Simulation summary

Cu monomer on a pseudomorphic Zn monolayer supported on Cu(111); r²SCAN+rVV10 (remark: the added element's arrangement is assumed); distance to the nearest Zn atom (at the easiest hop's saddle) 2.35 Å; height above the clean surface's outermost atom (at the easiest hop's saddle) 1.70 Å; Bader charge (at the easiest hop's saddle) -0.02 e; magnitude of its Hirshfeld spin moment (at the easiest hop's saddle) 0.00 μB
Mo monomer on Zn(0001); r²SCAN+rVV10 (remark: functionals disagree on its spin); distance to the nearest Zn atom (at the easiest hop's saddle) 2.57 Å; height above the clean surface's outermost atom (at the easiest hop's saddle) 1.99 Å; Bader charge (at the easiest hop's saddle) 0.21 e; magnitude of its Hirshfeld spin moment (at the easiest hop's saddle) 4.41 μB